{"formula": "rutile TiO2", "case": "(110) film at -0.5% biaxial strain, space group Imma, the ideal rutile cell's axes a ≤ b", "xc": "PBEsol on r2SCAN+rVV10 geometries", "remark": "this method missed its lab check; its symmetry isn't settled", "optical dielectric constant along the a axis": 7.37, "ion-clamped dielectric constant along b": 7.37, "optical-frequency dielectric constant for E ∥ c": 8.80}